{"formula": "ZrNH", "sg": "F-43m", "xc": "HSE06", "remark": "without LO-TO splitting", "highest-frequency Γ mode without LO–TO splitting [1/cm]": 1174}
{"formula": "NaAlSe2S", "sg": "Cm, no. 8", "xc": "PET-OMAD-S (machine-learned potential)", "remark": "without LO-TO splitting", "highest-frequency Γ mode without LO–TO splitting [1/cm]": 432}
{"formula": "ordered CuGaS0.5Se1.5", "sg": "C2, no. 5", "xc": "SevenNet-0 (machine-learned potential)", "remark": "without LO-TO splitting", "highest-frequency Γ mode without LO–TO splitting [1/cm]": 283}
{"formula": "LaZrCu2Ga2", "sg": "P-6m2, no. 187", "xc": "PBEsol", "remark": "without LO-TO splitting", "highest-frequency Γ mode without LO–TO splitting [1/cm]": 227}